Calculated properties

hexagonal La₂O₃, clean (0001) surface, ordered monolayer of the thiol C10H5F17S (R-SH → RS* + H*, R = 1H,1H,2H,2H-perfluorodecyl, H* on a surface anion), areal density 2.99 nm⁻², 2-molecule supercell
functional: rev-vdW-DF2
remark: this kind of calculation missed its lab check; includes a rearrangement of the surface
coating thickness t (highest atom of the surface before coating to highest atom of the monolayer, H ignored): 12.8 Å

bare GaN(101̄0) surface, ordered monolayer of the amine C18H39N (R-NH2 → RNH2*, R = octadecyl), areal density 2.43 nm⁻², 2-molecule supercell
functional: rev-vdW-DF2
remark: this kind of calculation missed its lab check; protons moved, so the layer isn't quite the equation's product
coating thickness t (highest atom of the surface before coating to highest atom of the monolayer, H ignored): 11.6 Å